With HSE06, we obtain for Fe substituting for Ga in GaTi2C MAX phase (P63/mmc) (sublattice concentration 1/8) a DOS within ~0.4 eV of EF of 0.320 states/eV per atom, a spin polarization ratio near the Fermi energy of 3.18 % and a largest single-site spin moment (m_max) of 3.010 Bohr magnetons. With r2SCAN+SOC, we obtain for S substituting for N in Ga2Ti3N (P4132) (sublattice concentration 1/4) a DOS within ~0.4 eV of EF of 0.597 states/eV per atom. With HSE06, we obtain for neutral In on the Ag site (next to 12 Ag) in In4Ag5Au3 (P3m1) (supercell of 48 atoms) a DOS within ~0.4 eV of EF of 0.272 states/eV per atom. Calculations on NbN (P-62m) with HSE12s+SOC yield a DOS within ~0.4 eV of EF of 0.107 states/eV per atom. Calculations on Ta2FeBa3O9 (P-3m1) with r2SCAN yield a DOS within ~0.4 eV of EF of 0.172 states/eV per atom, a spin polarization ratio near the Fermi energy of -99.94 % and a largest single-site spin moment (m_max) of 3.678 Bohr magnetons. Calculations on Pd substituting for vanadium (7-fold site) in V5S4 (I4/m) (sublattice concentration 1/15) with PBEsol (remark: doubtful: the average over energy may be far from the value at the Fermi level itself, and can even change the other way) yield a DOS within ~0.4 eV of EF of 0.591 states/eV per atom. With r2SCAN+SOC, we obtain for vanadium substituting for Co (6-fold site) in Co7Hf4Ge6 (Im-3m) (x_V = 7.14%) a DOS within ~0.4 eV of EF of 0.473 states/eV per atom. With HSE06, we obtain for Cu2HgSnSTe3 (Cm) a DOS within ~0.4 eV of EF of 0.023 states/eV per atom. With HSE06, we obtain for a neutral Au-site vacancy in AuIrV6 (Pm-3) (supercell of 32 atoms) a DOS within ~0.4 eV of EF of 0.833 states/eV per atom. Calculations on WMg3N3 (Cmcm) with BLYP yield a DOS within ~0.4 eV of EF of 0.057 states/eV per atom. With PBEsol, we obtain for AlPd2Sr (R-3m) a DOS within ~0.4 eV of EF of 0.442 states/eV per atom. Calculations on Ga substituting for Zn (site 1 of 2) in ScZr5Zn4 (P4/mmm) (1 in 16) with r2SCAN yield a DOS within ~0.4 eV of EF of 0.732 states/eV per atom. Calculations on S substituting for As in Pb2AsI (R3m) (sublattice concentration 1/7) with MGGAC yield a DOS within ~0.4 eV of EF of 0.191 states/eV per atom. Calculations on Ba substituting for La in AlCu2LaMg (I-4m2) (sublattice concentration 1/5) with v2-sregTM yield a DOS within ~0.4 eV of EF of 0.734 states/eV per atom. With r2SCAN, we obtain for Ru substituting for Zr (6-fold site) in hexagonal ZrO (P-62m) (sublattice concentration 1/18) a DOS within ~0.4 eV of EF of 0.204 states/eV per atom. With r2SCAN, we obtain for As substituting for Si (site 4 of 5) in W4GeSi7 (P4mm) (sublattice concentration 1/28) a DOS within ~0.4 eV of EF of 0.126 states/eV per atom. With r2SCAN, we obtain for a neutral Si-site vacancy (next to 2 Mo, 5 Si and 3 W) in Mo2W2GeSi7 (Cm) (supercell of 36 atoms) a DOS within ~0.4 eV of EF of 0.308 states/eV per atom. Calculations on Hf substituting for Sr in Al4NiPt3Sr2 (C222) (sublattice concentration 1/6) with r2SCAN yield a DOS within ~0.4 eV of EF of 0.539 states/eV per atom. With r2SCAN, we obtain for Mo substituting for Ti in Ti2Co3Al (Cmmm) (1 in 8) a DOS within ~0.4 eV of EF of 0.380 states/eV per atom, a spin polarization ratio near the Fermi energy of 80.01 %, a net spin magnetic moment per cell of 10.03 Bohr magnetons and a largest single-site spin moment (m_max) of 1.300 Bohr magnetons. Calculations on a neutral Au vacancy (site 2 of 6) in Au12AgIn3 (Amm2) (32-atom cell) with HSE06 yield a DOS within ~0.4 eV of EF of 0.259 states/eV per atom. With OFR2, we obtain for GeSi8C (Imm2) a DOS within ~0.4 eV of EF of 0.058 states/eV per atom. Calculations on Co substituting for Cu in Y4RuCu2Zn (R-3m) (1 in 8) with r2SCAN yield a DOS within ~0.4 eV of EF of 0.622 states/eV per atom. Calculations on Zn4PtPd12La6 (Im-3m) (dopants far apart) with r2SCAN yield a DOS within ~0.4 eV of EF of 0.384 states/eV per atom and a pair interaction energy (negative = attractive) of -0.004 eV. Calculations on Pb substituting for In in Mg7In (Fm-3m) (1 in 8) with r2SCAN+SOC yield a DOS within ~0.4 eV of EF of 0.378 states/eV per atom.